Formula; Symmetry; System; observed; Functional; Remark; Result
SrMgHfPt2; I-4m2; (100) surface, 8.7 Å film; -; HSE; -; average DOS within approximately ±0.2 eV of the Fermi level 0.594 states/eV per atom
U3Si; I4/mcm; (101) surface, 7.3 Å film; -; r²SCAN; -; "⟨d_NN⟩ 2.690 angstrom; slab thickness between the outermost nuclei 4.985 angstrom; shortest interatomic contact 2.573 angstrom"
KBr2; C2/m; (010) surface, 7.4 Å film; -; GGA-PBEsol; -; γ_surf 0.1 J m-2
Y-Rh-Ga compound Y6Rh5Ga; C2/m, monoclinic; neutral Y monovacancy (V(Y)) (next to 2 Ga, 6 Rh and 6 Y), 24-atom cell; -; r²SCAN; -; "avg. 1NN radial relaxation around the defect (+ outward, − inward) 0.061 angstrom; largest displacement of a host atom 1.301 angstrom"
D011 Al3Ni; -; -; a = 6.61 Å (ε, oP16, on the paper's own axes); r²SCAN; -; "cell length a 6.610 angstrom; b 7.279 angstrom; unit-cell parameter c 4.761 angstrom"
SrCuNiF6; C2; neutral F vacancy (site 3 of 3), 27-atom cell, from the pure elements; -; HSE; doubtful: it includes the strain energy of another functional's geometry; ΔE_f 5.1 eV
AcHO; F-43m, cubic; As incorporated on the O sublattice (As(O)), 1 in 8; -; MS0; -; "total spin moment per cell 1 μB; max. atomic spin moment m_s 0.319 μB"
AsLi4P3Sr4; Pm, monoclinic; -; -; PET-OMAD-S (machine-learned potential); -; ΔE_f -1.0 eV per atom